crystal; symmetry; system; method; remark; result
wurtzite Ga0.75Sc0.25N with compensating vacancies on 4.17% of the cation sites and compensating vacancies on 4.17% of the N sites; -; stress-free, one quasi-random Ga34Sc12N46 cell; r2SCAN meta-GGA; not checked against measurements; thickness-mode electromechanical coupling coefficient kt² 2.0 %
P at the coincidence interface of Rh(111) with N-terminated wurtzite AlN(000-1); -; most stable site, one solute atom per 0.75 nm², matched at 4:3 surface cells, rotated by 30°, AlN strained by -0.1% and -0.1%; r2SCAN meta-GGA; an idealized interface, with no sites tried inside the AlN; "shortest P-Rh distance from the solute 2.31 Å; shortest P-N distance from the solute 3.16 Å; Bader charge on the P solute atom 0.19 e; Voronoi cell volume of the P solute 12.7 Å^3"
bare (-111) surface of monoclinic ZrO2; -; I atom (bonded to 2 Zr of the surface) of reacted SiH2I2 (split into H2ISi (on O and Zr) and I (on Zr)), θ = 0.75 nm⁻²; r²SCAN ΔSCF on r²SCAN+rVV10 geometries; "not checked against measurements; other products may be lower"; "I 3d5/2 XPS chemical shift referenced to the I atom bonded to Si in the free SiH2I2 molecule -2.67 eV; initial-state part of BE(I 3d5/2) − BE(3d5/2 of Si-bonded I in SiH2I2 gas) -1.12 eV; final-state contribution to the I 3d5/2 core-level shift relative to I bonded to Si in gas-phase SiH2I2 -1.55 eV"
amorphous multicomponent oxide with In, Ga and Zn cations in a mole ratio of 1:1:4; -; "Zn atom (neighbours O at 1.93, 1.96 and 1.97 Å; H at 1.80 Å; nearest metal Zn at 2.88 Å; 1.8 Å from the defect) at an O vacancy holding two H (charge +1; as two H on metals; the missing O was bonded to 1 In and 3 Zn; nearest metals Zn at 1.8 Å, Zn at 1.9 Å, Zn at 2.1 Å, In at 2.6 Å and Ga at 3.2 Å)"; HSE06 on r²SCAN geometries; "a learned potential made the glass; this form is never the stable one in HSE06"; "s-projected atomic spin population (PAW sphere) 0.004 electrons; np↑ − np↓ within the atomic PAW sphere 0.017 electrons; d-projected spin population within the atomic PAW sphere 0.015 electrons"
the reaction CH3N(C)CH2* → CH3NC* + CH2* on Ir(111); -; -; harmonic transition-state theory on r²SCAN+rVV10//rev-vdW-DF2; "the same calculation in rev-vdW-DF2 missed its lab check on barriers; the barrier may be too low, as DFT didn't follow the whole path"; "log₁₀ of the forward rate constant kf (s⁻¹) at 200 °C 5.3; log₁₀ of the forward rate constant kf (s⁻¹) at 300 °C 6.9; log₁₀ of the forward rate constant kf (s⁻¹) at 400 °C 7.9; common logarithm of the rate constant of the back reaction in s⁻¹ per site, at 300 °C and unit coverages 4.5"
OH-covered am-SiO2 in a rearranged geometry, with 0.7 × 10¹⁴ OH/cm² replaced by Cl; -; 1.45 nm² surface cell; r²SCAN+rVV10; "from a provisional projection; one patch of a glass that a learned potential made"; "initial-state average ICOHP of the back bonds to O left unbroken, for surface Si that gains 1 added Cl neighbours -8.80 eV; ⟨ICOHP⟩ of intact Si–O backbonds, after modification, surface Si with 1 added Cl -8.74 eV"
gas-phase dissociative electron attachment e⁻ + MoCp(CO)2(NO) → Mo(CO)2(NO)⁻ + Cp; -; -; r²SCAN-D4//ωB97X-D3(BJ); not checked against measurements; 0 K thermochemical threshold energy 3.09 eV
Zn0.67Mg0.33O in the wurtzite structure with 2.08% of its O atoms removed without charge compensation; -; stress-free, single Zn32Mg16O47 special quasirandom structure, collective polarization reversal through the hexagonal-BN-like intermediate; HSE06 on r²SCAN+rVV10 geometries; not checked against measurements; activation barrier for ferroelectric switching 71.1 meV per formula unit
monoclinic HfO2; P21/c; interstitial Co, charge +1, spin 1, about Ci symmetry, nucleus: O with 4 Hf at 2.16 to 2.26 Å, 3.1 Å from the atom with the most spin, mean of 2 alike; HSE06 hybrid DFT; -; "smallest-magnitude principal value of the ¹⁷O hyperfine tensor 0.03 MHz; ¹⁷O A-tensor eigenvalue of intermediate magnitude 0.82 MHz; ¹⁷O HFC principal value Aii (greatest in magnitude) 0.92 MHz; core-polarisation term of the isotropic ¹⁷O HFCC -0.08 MHz"
H_i in a-In-Ga-O (In:Ga = 1:1); -; mean over 3 sites with 2 Ga around the site, Fermi level at the conduction band minimum, against ½H2; HSE06 hybrid DFT; "a learned potential made the glass; not checked against measurements"; formation energy in charge state -1 (hydride configurations only for charge -1) 1.15 eV
tetragonal (P42/nmc) Hf0.5Zr0.5O2 with Sc on 12.5% of the cation sites and compensating vacancies on 3.12% of the O sites; -; stress-free, one quasi-random Hf14Zr14Sc4O62 cell; HSE06 on r²SCAN+rVV10 geometries; not checked against measurements; theoretical energy gap (counting any defect levels) 5.72 eV
H3PO4-assisted hydrolysis of the Si–N bond in the silicon nitride cluster model Si(NH2)2(OH)-NHSiH3 in aqueous solution; -; with 3 extra explicit water molecules and 1 M etchant, via an associative route; LC-ωPBE-D3(BJ)/SMD//B3LYP-D4; "this method missed its lab check; in ωB97M-V/SMD it lies below a neighboring minimum, so is no barrier from that side"; "Gibbs energy of the sixth transition state relative to the separated reactants (H transfer, 25 °C) -28.2 kJ/mol; Gibbs energy of the seventh transition state relative to the separated reactants (H transfer, 25 °C) -30.2 kJ/mol"
an isolated pair of neutral Y and Hf atoms; -; lowest electronic state found, relative to the separate atoms; scalar-relativistic Hartree-Fock; "not checked against measurements; lacks spin-orbit coupling, which matters here"; "pair potential V(r) at r = 1.8 Å 8.908 eV; pair potential V(r) at r = 2 Å 4.041 eV; pair potential V(r) at r = 2.2 Å 1.873 eV; pair potential V(r) at r = 2.4 Å 0.522 eV"
cyclo[CCCH2CH2CCHCH2CH]_ad + O_ad → cyclo[CCCH2CH2CCCH2CH]_ad + OH_ad on the (211) surface of Rh; -; -; RPBE//rev-vdW-DF2; -; Ea relative to separately adsorbed reactants 1.62 eV
an extra W atom in amorphous Ru72B28; -; relaxed from the largest voids, mean over sites; RPBE on r²SCAN geometries; "not checked against measurements; a learned potential made the glass"; "dissolution energy relative to bulk W 0.72 eV; solution energy at the transition state of the lowest-barrier hop (bulk W reference) 2.51 eV"
Ti at the Ir(111)/Ti-terminated TiN(111) coincidence interface; -; Γ = 1/1.02 atoms/nm², 16:13 interface supercell, twisted by 13.9°, TiN lattice strained 0.8% and 0.8%; r2SCAN meta-GGA; "not checked against measurements; an idealized interface, with no sites tried inside the TiN"; minimum segregation energy over all sites, relative to a substitutional site in bulk Ir (negative if bound) 0.18 eV
CsCl-type RuSi; -; -; r²SCAN + SOC; not checked against measurements; resistivity–mean free path product, constant-λ approximation 18.3 ×10⁻¹⁶ Ω m²
bilayer of GaSe-type Ga2SSe (Se-Ga-Ga-S from the bottom) on H-MoTe2 in AbA CbbC stacking; -; stacking listed bottom to top, anions in uppercase, layers strained to a common in-plane lattice constant; DFT-LDA; not checked against measurements; "energy relative to AbA BaaB stacking 25.25 meV per unit cell; van der Waals gap (distance between facing atomic planes) 3.316 Å; electrostatic potential difference (vacuum above minus vacuum below) -157.1 mV; interlayer shear mode (SM) frequency for rigid layers 11.9 cm-1; rigid-layer breathing mode frequency 23.0 cm-1"
gas-phase reaction CH3CH2CHCH2 → CH2CHCH2 + CH3; -; -; a collision-limit estimate on r²SCAN-D4//PBE0-D3(BJ) with Lindemann falloff; not checked against measurements; log k upper limit (base 10, k in s⁻¹) at 300 °C and 100 Pa N2 -6.4
Ti(CH3)Cp adsorbed on Si-terminated C54-TiSi2(111); -; -; rev-vdW-DF2; -; "d_min(Ti–Si), adsorbate Ti to surface Si 2.65 Å; minimum Ti(ads)-Ti(surf) bond distance 2.92 Å; d_min(C–Ti), adsorbate C to surface Ti 2.59 Å; d_min(H–Ti), adsorbate H to surface Ti 2.00 Å; longest Ti-C bond length in the adsorbate 2.42 Å; length of the C–C bond in the adsorbed state 1.42 Å"
formation of cyclo[C(CH2CH3)CH2CH2CH2CH2]* and H* from cyclo[CH(CH2CH3)CH2CH2CH2CH2]* on the Ru(10-15) facet; -; -; RPBE//rev-vdW-DF2; not checked against measurements; ΔE_rxn (species adsorbed separately) -0.06 eV
W3NiB3; Cmcm; r2SCAN-optimized geometry with lattice parameters a < b < c; HSE06 + Boltzmann transport with a constant mean free path; the same calculation in r2SCAN missed its lab check; "low-field ordinary Hall constant at 295 K for a field applied along the a direction (positive if hole-like) -4.03 ×10⁻¹⁰ m³/C; ordinary Hall coefficient R0 at 295 K in a weak field parallel to b (negative for electron-like carriers) -1.20 ×10⁻¹⁰ m³/C; ordinary Hall coefficient R0 in the low-field limit (T = 295 K, H ∥ c, negative for electrons) -2.16 ×10⁻¹⁰ m³/C; directional mean of the ordinary Hall coefficient for ωcτ ≪ 1 at 295 K (RH < 0 for electrons) -2.46 ×10⁻¹⁰ m³/C"
surface reaction CH3CCH(ads) → CH3CC(ads) + H(ads) on the Mo/N-terminated (001) plane of β-Mo2N; -; -; rev-vdW-DF2; this method missed its lab check; "activation energy from the adsorbed reactant 0.41 eV; transition-state energy relative to the gas-phase reactant -2.39 eV"
3C-SiC; F-43m; substitutional beryllium on the silicon site (Be_Si), net charge -1, 1 unpaired e⁻, 1E20 defects/cc, free-carrier scattering omitted; r²SCAN + T-matrix and Boltzmann transport; "this method missed its lab check on dopants that give free carriers; the defect's scattering is probably a little low; leaves out scattering by the defect's spin or reorientation; may not be converged in the phonon mesh"; "lattice thermal conductivity (LTC) at T = 200 K 437 W m⁻¹ K⁻¹; lattice thermal conductivity (LTC) at T = 400 K 221 W m⁻¹ K⁻¹; lattice thermal conductivity (LTC) at T = 600 K 152 W m⁻¹ K⁻¹"
amorphous Si3N4, surface groups: 4.3 NH2/nm² + 4.3 NH/nm²; -; "reaction Ru(tmm)(CO)3 → Ru(tmm)(CO)2* + CO (Ru(tmm)(CO)3 = tricarbonyl(trimethylenemethane)ruthenium) at a full inhibitor layer of methanesulfonic acid (bound by MeSO3H + NH2* → CH3SO3* + NH3; 3.4 per nm²), less one molecule per cell,, 1.16 nm² supercell"; r²SCAN+rVV10; "not checked against measurements; an unconfirmed saddle; its edge-sharing tetrahedra may be unusually reactive; one patch of a glass that a learned potential made; the slab has a lower form"; "ΔETS (vs. separated reactants) 1.30 eV; reaction barrier from the adsorbed state 1.97 eV; TS energy on the inhibited surface relative to that on the uninhibited surface, each at its best site 0.38 eV"
gaseous Ti(SH)⁻; -; triplet, anion of: (sulfanyl)titanium; ωB97X-D3(BJ); -; Ti–S distance 2.449 Å
conversion of adsorbed Al(CH3)3 and adsorbed RhCl(CO)2 into adsorbed Al(CH3)3Cl and adsorbed Rh(CO)2 on Al/Rh-terminated RhAl(110); -; -; rev-vdW-DF2; this method missed its lab check; Ea relative to separately adsorbed reactants 0.29 eV
c-BN; -; interstitial oxygen atom (O_i), net charge -2 per defect, number density 1 x 10^20/cm^3, scattering by free charge carriers excluded; HSE06 (partly with r²SCAN force constants) + T-matrix and Boltzmann transport; "the same calculation in r2SCAN missed its lab check on dopants that give free carriers; the defect's scattering is probably a little low"; "mean phonon-defect scattering rate τ⁻¹ at a frequency of 3 THz 0.89 ns⁻¹; mean phonon-defect scattering rate τ⁻¹ at a frequency of 4 THz 3.0 ns⁻¹; mean phonon-defect scattering rate τ⁻¹ at a frequency of 6 THz 18 ns⁻¹; mean phonon-defect scattering rate τ⁻¹ at a frequency of 8 THz 81 ns⁻¹; mean phonon-defect scattering rate τ⁻¹ at a frequency of 12 THz 250 ns⁻¹; mean phonon-defect scattering rate τ⁻¹ at a frequency of 16 THz 230 ns⁻¹"
HfZrO4; Pc; Si on Hf's site, polar orthorhombic phase, Hf and Zr in alternate (001) planes, charge 0; r2SCAN meta-GGA; such values missed their lab check; "initial-state O 1s core-level shift ΔEB with respect to the perfect crystal for the atom at 1.6 Å from the defect centre 0.71 eV; initial-state O 1s core-level binding-energy shift relative to the perfect crystal, averaged over 2 atoms 1.7 Å from the defect center 0.83 eV; initial-state O 1s core-level shift ΔEB with respect to the perfect crystal for the atom at 2.4 Å from the defect centre 1.14 eV; initial-state ΔEB(O 1s), defective minus perfect crystal, for a single atom 2.7 Å from the defect centre (lower signed value of 2 site types there) -0.60 eV; O 1s BE(defective) − BE(pristine), initial state only, 2-atom mean for the higher-valued of 2 kinds of site at 2.7 Å from the defect centre -0.47 eV; initial-state O 1s core-level shift ΔEB with respect to the perfect crystal for the atom at 3.0 Å from the defect centre -0.71 eV"
Mo(110), with half a layer of O in threefold hollows (2×1); -; "surface Mo atom (bonded to 2 O and 10 Mo, and to Cl of the adsorbate; 1.2 Å below the adsorbate-free surface's top heavy atom) beside intact adsorbed HfCl4, coverage 0.89 per nm²"; RPBE ΔSCF on r²SCAN+rVV10 geometries; "its lab check passed, but had no case like this; at best metastable, as a reacted form is lower"; "EB(Mo 3d5/2) (EF = 0, calibrated to one experimental line) 228.19 eV; EB(Mo 3d5/2) − EB(substrate Mo 3d5/2) 0.29 eV"
the reaction Si2H6* → SiH3SiH2* + H* on Si-terminated tetragonal MoSi2(112) precovered with 12.1 O per nm²; -; 1.24 nm² cell; rev-vdW-DF2; "this method missed its lab check on clean surfaces' barriers; the layer has a lower arrangement that the search missed; the surface itself rearranges; may include a further rebuilding of the surface; it binds differently on the clean surface"; TS energy shift, covered minus clean surface, gas-referenced 0.51 eV
heavily doped Ge (Fd-3m) with P substituting for 1.56% of the host atoms (6.8×10²⁰ cm⁻³); -; periodic neutral impurities, r2SCAN lattice of the undoped host, spin-orbit coupling neglected, conduction band minimum taken at the L point; HSE06 on r²SCAN geometries; not checked against measurements; "Fermi-surface band velocity as a fraction of the undoped band's, corrected for folding by the dopant superlattice 0.97; unfolded spectral weight at the Fermi level 87 %; fraction of the band's weight on phosphorus at the Fermi surface 6.8 %; site-projected band weight at the Fermi surface (replaced atom, before doping) 1.6 %"